optB88-vdW//rev-vdW-DF2 predicts that Mo(CH2CHCH2)Cp(CO)2 adsorbed on Mo(110) precovered with 1.7 (Cp) per nm² (1.75 nm² cell) (remark: the same calculation in rev-vdW-DF2 missed its lab check on clean surfaces; an adsorbed state may be short-lived; it may split as it lands) has a change in adsorption energy relative to the clean surface (positive = weaker binding) of 0.03 eV.